Crystal; Symmetry; System; Method; Remark; Result
PbCdSn2Se2S2; C2/m; -; DFT (PBEsol); doubtful: the cell and its end members may not have kept one structure; energy of mixing from PbCdSn2Se4 and PbCdSn2S4 in the C2/m structure 3.039 meV/atom
trigonal Zr2TiS6; P-3m1, No. 164; N dopant on a S site (N_S) (site 2 of 3), 1 in 24; HSE06+D3(BJ); doubtful; substitution energy 2.34 eV
TiNbAl; P63/mmc; -; HSE06 hybrid DFT; -; density of states within about 0.2 eV of the Fermi level 0.253 states/eV per atom
triclinic AuBi2F12; P-1, No. 2; atomically thin sheet, 2 layers; rVV10; doubtful: the cells may differ in a second way, such as a distortion that only some of them made, so their differences needn't come from the stated change; density of states within about 0.2 eV of the Fermi level 0.244 states/eV per atom
trigonal TlCdInBr6; P312, No. 149; (11-20) surface, 3.5 Å film; HSE06 hybrid DFT; -; surface energy 0.06 J/m²
Fe2Sb3; R-3c; (10-11) surface, 10.4 Å film; DFT (PBEsol); -; "density of states within about 0.2 eV of the Fermi level 0.816 states/eV per atom; spin polarisation near the Fermi level -19.21 %; largest spin moment on one atom 2.254 μB"
Nb4Mn6SiGe; P-3m1; -; HSE06 hybrid DFT; -; calculated band gap 0.00 eV
tetragonal V3Mo2Rh; P4/mmm, No. 123; -; MACE-MPA-0 (machine-learned potential); -; "shear modulus (Hill average) 76.03 GPa; Young's modulus (Hill average) 207.3 GPa; elastic constant C11 384.2 GPa; elastic constant C12 187.7 GPa; elastic constant C13 175.8 GPa; elastic constant C33 423.9 GPa"
tetragonal Zr3PdZn2; P4/mmm, No. 123; (101) surface, 12.5 Å film; HISS; -; calculated band gap 0.00 eV
rhombohedral Hf2Nb2VC5; R3m, No. 160; W dopant on a vanadium site (W_V), 1 in 4; r2SCAN+SOC; doubtful: it includes the strain energy of another functional's geometry; substitution energy 0.78 eV
tetragonal RuZn3; I4/mmm, No. 139; (100) surface, 5.6 Å film; DFT (PBEsol); -; density of states within about 0.2 eV of the Fermi level 0.851 states/eV per atom
Ga3AlAs3Sb; R3m; (11-20) surface, 8.2 Å film; HSEsol; -; calculated band gap 1.44 eV
tetragonal ZrPd4Zn5; P4/mmm, No. 123; -; MACE-MPA-0 (machine-learned potential); doubtful: the cell is unstable against strain in DFT; "shear modulus (Hill average) 31.94 GPa; Young's modulus (Hill average) 87.61 GPa; elastic constant C11 122.7 GPa; elastic constant C12 109.9 GPa; elastic constant C13 105.1 GPa; elastic constant C33 136.6 GPa"
tetragonal Ta2Si; I4/mcm, No. 140; Pb dopant on a Ta site (Pb_Ta), 1 in 16; optB86b-vdW; doubtful: it includes the strain energy of another functional's geometry; substitution energy 3.65 eV
tetragonal V5RhPt4; P4/mmm, No. 123; (110) surface, 7.6 Å film; DFT (PBEsol); -; work function 4.87 eV
monoclinic Pd2Au8Ag; C2/m, No. 12; -; PET-MAD-S 1.6 (machine-learned potential); without LO-TO splitting; top optical phonon 149 cm⁻¹
tetragonal ordered InP0.5As0.5; P4/mmm, No. 123; Ge dopant on an As site (Ge_As), 1 in 8; HSEsol; -; density of states within about 0.4 eV of the Fermi level 0.405 states/eV per atom
trigonal Hg5ZnTe6; P3m1, No. 156; neutral Hg-site vacancy (V_Hg) (site 4 of 5), 48-atom cell; r2SCAN meta-GGA; -; "mean outward shift of the defect site's first shell of neighbours -0.284 Å; largest shift of a host atom 0.344 Å"
RbKPtTe2; Imm2; (100) surface, 8.0 Å film; TM; doubtful: it includes the strain energy of another functional's geometry; surface energy 0.76 J/m²
Sn2Pt3S3Se7; P3m1; neutral S-on-Se antisite (site 3 of 7), 45-atom cell, from the pure elements; DFT-LDA; doubtful: it includes the strain energy of another functional's geometry; defect formation energy -0.43 eV
rhombohedral Zr2VCo3; R-3m, No. 166; -; HSE12s; -; volume 13.9 Å³ per atom
δ′-Ti2N; I41/amd, No. 141; (101) surface, 7.4 Å film; r2SCAN+rVV10; -; calculated band gap 0.00 eV
tetragonal ScPd6Bi; P4/mmm, No. 123; -; MACE-MPA-0 (machine-learned potential); -; volume 17.0 Å³ per atom
cubic PuCo2; Fd-3m, No. 227; Ru dopant on a Co site (Ru_Co), 6.25% Ru; r2SCAN meta-GGA; -; "density of states within about 0.4 eV of the Fermi level 1.427 states/eV per atom; spin polarisation near the Fermi level 25.40 %; net spin moment of the cell 48.91 μB; largest spin moment on one atom 4.422 μB"